Task: estimate the HSE result for the Sn-W pair (Sn_{Hf}–W_{Hf}) in m-hafnia (charge -1, spin 1/2, about C1 symmetry, nucleus: Sn with 6 O at 2.06 to 2.39 Å, part of the defect, 3.43 Å from the atom with the most spin) (remark: this charge is never the stable one; may be spin-contaminated; the isotropic part lacks core polarization).
Answer: A(¹¹⁹Sn) principal value (smallest in magnitude) 23315 MHz, principal ¹¹⁹Sn hyperfine coupling constant of intermediate magnitude 23344 MHz and largest-magnitude principal value of the ¹¹⁹Sn hyperfine tensor 23593 MHz

Task: estimate the HSE result for Ir on Sn's site in rutile SnO2 [P42/mnm] (charge +2, spin 1/2, about D2h symmetry, nucleus: Sn with 6 O at 2.05 to 2.08 Å, 5.87 Å from the atom with the most spin, mean of 4 alike) (remark: the isotropic part lacks core polarization).
Answer: A(¹¹⁹Sn) principal value (smallest in magnitude) 6.32 MHz, principal ¹¹⁹Sn hyperfine coupling constant of intermediate magnitude 8.36 MHz and largest-magnitude principal value of the ¹¹⁹Sn hyperfine tensor 8.40 MHz

Q: What does HSE give for Sn incorporated on the Hf sublattice (Sn_{Hf}) in hafnium orthosilicate (HfSiO₄) [I4₁/amd, #141] (charge +1, spin 1/2, about C1 symmetry, nucleus: Sn with 7 O at 2.04 to 2.22 Å, part of the defect, 2.81 Å from the atom with the most spin) (remark: the isotropic part lacks core polarization)?
A: The A(¹¹⁹Sn) principal value (smallest in magnitude) is 38.1 MHz, the principal ¹¹⁹Sn hyperfine coupling constant of intermediate magnitude is 39.9 MHz and the largest-magnitude principal value of the ¹¹⁹Sn hyperfine tensor is 47.5 MHz.